compound	space group	case	method	remark	energy of substitution [eV]
Pd3Pb2Se2	R-3m	Sn substituting for Pb (6-fold site), 1 in 8	rev-vdW-DF2	doubtful: it includes the strain energy of another functional's geometry	0.01
Zr3N2	C2/m	Hf substituting for Zr (site 1 of 2), 1 in 21	hybrid DFT (HSE06)	-	0.20
Zr3Cu4Si4	C2/m	Ta substituting for Zr (12-fold site), 1 in 9	PET-OMat-S (machine-learned potential)	-	1.41
ordered Ga0.25Al0.75As0.5Sb0.5	P3m1	Cd substituting for Ga, 1 in 4	DFT-PBEsol	-	0.51